First-principles data

formula & space group & case & theory & remark & result \\
\hline
BaGeO3 & R-3 & -0.5% biaxial strain in the (11-20) plane & rigid-ion Morse (force field) & - & mean atomic volume 13.9 A^3/atom \\
lanthanum iron silicide (LaFeSi3) & Fmm2 & - & PET-OMat-S (machine-learned potential) & - & mean atomic volume 17.1 A^3/atom \\
Al4N2PAs & Pmm2 & - & HSE & doubtful: it includes the strain energy of another functional's geometry & ΔH_f -0.72 eV atom⁻¹ \\
calcium oxide (CaO2) & Immm & - & HISS & - & theoretical E_gap 5.44 eV \\